[DFT (r2SCAN)] Ti2Nb3VN6 (space group Cm): magnetization M = 0.10 Bohr magnetons per atom
[SevenNet-0 (machine-learned potential)] N4Sc3Ti (space group Pm-3m), ε_[111] = +1%, uniaxial: cell volume per atom = 11.0 Å^3/atom
[HSEsol] 4H-silicon carbide, P63mc starting geometry: theoretical minimum direct energy gap = 4.335 eV [observed: SiC (cubic, F-43m): smallest direct gap = 6.0 eV (300 K)]
[GLLB-SC] indium(III) chloride, two-dimensional structure (remark: doubtful): hole conductivity effective mass (directional harmonic mean) = 1.469 m0
[DFT (r2SCAN)] I8NbTi (space group C2): theoretical bandgap energy = 0.00 eV
[DFT (PBE)] Fe7Co3Pd3Ni (space group P4mm), +1.2% biaxial strain in the (001) plane: magnetization M = 1.91 Bohr magnetons per atom
[DFT (r2SCAN)] CHfMoSi (space group R3m): electronic DOS in a window of about ±0.2 eV centered on the Fermi energy = 0.274 states/eV per atom, mean magnitude of the group velocity on the Fermi surface = 3.625 10⁵ m/s
[GFN1-xTB (tight binding)] SnSi5C6 (space group P3m1): cell volume per atom = 11.6 Å^3/atom
[DFT (PBEsol)] titanium ditelluride, two-dimensional structure (remark: without LO-TO splitting): highest-frequency Γ mode without LO–TO splitting = 266 1/cm
[SevenNet-0 (machine-learned potential)] FeMnNi6 (space group P4/mmm), biaxially strained by +1.5% in the (001) plane, cell otherwise fixed: strain energy = 5.713 meV per atom, average of the two in-plane principal stresses (tension taken as positive) = 5.300 GPa
[DFT (r2SCAN)] Mo2N3Ta (space group P-3m1), pressurized to 9 GPa: cell volume per atom = 10.1 Å^3/atom
[GW (G0W0@PBE)] GaAlB2N4 (space group P3m1): theoretical minimum direct energy gap = 5.290 eV
[DFT (PBE)] SnSiO4 (space group Pmma): formation energy from the elements = -1.95 eV atom⁻¹
[hybrid DFT (HSE06)] Se6Sn2Ti, two-dimensional structure, uniaxial strain εxx = +1.5%, x ∥ shortest lattice vector: electron affinity (EA) = 5.54 eV
[DFT (PBE)] AsHf (space group Fm-3m): electronic DOS in a window of about ±0.2 eV centered on the Fermi energy = 0.469 states/eV per atom, mean magnitude of the group velocity on the Fermi surface = 8.123 10⁵ m/s, GH = 59.67 GPa, Young's modulus (Voigt–Reuss–Hill average) = 154.7 GPa, single-crystal elastic constant C11 = 315.0 GPa, single-crystal elastic constant C12 = 32.64 GPa
[r2SCAN+rVV10] Al2B2N3Sb (space group Amm2), pressurized to 4 GPa: electronic DOS in a window of about ±0.2 eV centered on the Fermi energy = 0.151 states/eV per atom